Computed values

Formula; Symmetry; System; Method; Remark; Result
Sc₃TiN₂; P6₃/mmc; external pressure of 6 GPa; vdW-DF2; -; density of states within about 0.4 eV of the Fermi level 0.740 states/eV per atom
La4CoBiSb; Amm2; +3% uniaxial strain along [100]; r²SCAN+rVV10; -; calculated band gap 0.00 eV
RbAgC₂; P4/mmm; -; CAM-B3LYP; -; volume 27.9 Å³/atom
ordered Ga₀.₂Al₀.₈N; I4/m; -; mBJ; doubtful; mean electron mass 0.46 m_e
ZrTi3O8; Pm; -1.2% uniaxial strain along [010]; DD-RSH-CAM; -; calculated band gap 5.27 eV
MgBeZn₃Se₅; Imm2; -; PET-MAD-S 1.6 (machine-learned potential); -; volume 22.2 Å³/atom
SrMg₅P₄; P3̄m1; -; HSE; -; calculated smallest direct gap 2.652 eV
NbRu4Ge3; I4/mmm; -; DFT-LDA; doubtful: it includes the strain energy of another functional's geometry; energy of formation -0.26 eV/atom
C₆H₁₀INO₂; P1̄; external pressure of 2 GPa; DFT-LDA; -; mean electron mass 2.77 m_e
K₂AgBr₇; I4/mmm; -; DFT-LDA; -; volume 31.9 Å³/atom
WNI; -; sheet; GGA-PBEsol; -; density of states within about 0.2 eV of the Fermi level 0.519 states/eV per atom
SrCaTiO₄; Cmcm; constrained to the SrCaGeO₄ lattice; DFT-LDA; -; calculated smallest direct gap 1.997 eV